Simulation summary

Formula, Symmetry, System, Functional, Result
monoclinic ordered Zr0.25Ti0.75O2, #3, +1.6% uniaxial strain parallel to [001], DFT (PBEsol), direction-averaged hole mass mh (harmonic mean) 2.127 m_e; energy relative to the unstrained structure 2.024 meV per atom; uniaxial normal stress (compression negative) 3.835 GPa
tetragonal LaYLu2O6, #123, -, DFT (PBEsol), formation energy per atom -3.0 eV per atom
orthorhombic TiSiO4 (titanium orthosilicate), #65, same cell size and shape as SnSiO4, GW (G₀W₀@PBE), calculated E_gap 2.6 eV
orthorhombic V3WO8, #65, -, DFT (r2SCAN), calculated E_gap 0.0 eV